Simulation summary

HfSiO4 in I41/amd, vanadium (V, which isn't a vacancy) on Si's site | DFT-HSE06 (remark: this method missed its lab check on levels) | emission width at 300 K (electron capture at charge +1) 0.87 eV
zinc blende ZnS, silicon incorporated on the sulfur sublattice (Si_S) | DFT-HSE06 | emission width at 300 K (hole capture at charge -1) 0.38 eV
rhombohedral lanthanum aluminum oxide in R-3c, No. 167, nitrogen incorporated on the oxygen sublattice (N_O) | DFT-HSE06 (remark: not checked against measurements) | emission width at 300 K (electron capture at charge 0) 0.66 eV
1T-hafnium(IV) sulfide, palladium incorporated on the hafnium sublattice (Pd_Hf) | DD-RSH-CAM (remark: a lower state may be missing) | emission width at 300 K (hole capture at charge -1) 0.45 eV